crystal, case, theory, remark, result
a-Ga-Zn-O (cation ratio Ga:Zn = 1:2), "O atom (bonded to 4 Zn; 2.80 Å from the defect) at an O vacancy holding one H (charge +1; as H on metal; the missing O was bonded to 1 Ga and 3 Zn; nearest metals Ga at 1.9 Å, Zn at 2.0 Å, Zn at 2.5 Å, Zn at 2.6 Å and Zn at 3.5 Å)", DFT-r2SCAN, such values missed their lab check; a learned potential made the glass, ¹⁷O quadrupolar coupling constant C_Q -1.79 MHz; EFG asymmetry parameter η 0.35
amorphous 2:3:1 indium-gallium-zinc oxide, "O atom (bonded to 2 In and 2 Ga at 1.82 to 2.59 Å), defect-free, quenched sample 8", LAK on r²SCAN geometries, such values missed their lab check; a learned potential made the glass, ¹⁷O quadrupolar coupling constant C_Q -3.95 MHz